Computed values

Formula	Space group	System	Theory	Remark	Result
C6H6In2F2O4	P-1, #2	-	rVV10	without LO-TO splitting	top zone-centre optical mode 3322 cm-1
NpPd2Si2	I4/mmm	-	hybrid DFT (HSE06)	not the ground state	magnetic moment per atom 0.84 μ_B/atom
Zn3CdHgSeTe4	Pm, #6	-1.5% strain applied along the [010] axis	hybrid DFT (HSE06)	-	calculated energy band gap 0.76 eV
CoAg2CuSn2	Immm, #71	-	DFT (r2SCAN)	not the ground state; doubtful: it includes the strain energy of another functional's geometry	formation energy 0.19 eV atom⁻¹
Zr4Pd5In	P4/mmm	+1% uniaxial strain along [110]	r2SCAN+D3(BJ)	-	density of states within about 0.2 eV of the Fermi energy 0.910 states/eV per atom
ZrTiPd2Cu2Al2	P-4m2, #115	+2.25% strain applied along the [001] axis	DFT-PBEsol	-	average volume per atom 14.9 Å^3/atom
Y4Sb3Se	Pmm2, #25	-	DFT (r2SCAN)	-	average volume per atom 29.4 Å^3/atom
Mn2Cu3Ge	P6_3/mmc, #194	-	DFT-PBEsol	not the ground state	formation energy 0.11 eV atom⁻¹
TiCo2CuAl2	Amm2, #38	-	DFT (r2SCAN)	-	ρ 6.372 g/cm3; mean nearest-neighbor separation 2.476 Å; a 2.881 Å; cell parameter along the b axis 4.102 Å; lattice constant c 12.49 Å; Cu-site bond length averaged over the 8 nearest neighbours 2.541 Å
YCoZn4	F-43m	at 7.5 GPa	PET-MAD-S 1.6 (machine-learned potential)	-	average volume per atom 14.3 Å^3/atom
C6Al2Cl10N2S4	P-1, #2	-1% strain applied along the [001] axis	DFT (LDA)	doubtful	electron effective mass m* 2.24 m0
Ba2NiF6	I4/mmm, #139	-	AM05+U	-	magnetic moment per atom 0.22 μ_B/atom